Computed values

HSE06 predicts that the Nb-W compound NbW₃ (space group No. 71) (remark: doubtful: it includes the strain energy of another functional's geometry) has a ΔHf of -0.06 eV per atom. GGA-PBEsol predicts that Hg₄BeS₄Se (space group No. 160) has a ΔHf of -0.29 eV per atom.